{"compound": "4H-silicon carbide", "system": "point defect As_{C}, 4H polytype, hexagonal (h) C site, charge +1, no free-carrier scattering, 1e20 defects/cm³", "method": "PBEsol (partly with r2SCAN force constants) + T-matrix and Boltzmann transport", "remark": "the same calculation in r2SCAN missed its lab check on dopants that give free carriers; the defect's scattering is probably a little low", "lattice thermal conductivity at 300 K (perpendicular to c) [W/(m K)]": 180, "lattice thermal conductivity at 300 K (along c) [W/(m K)]": 161}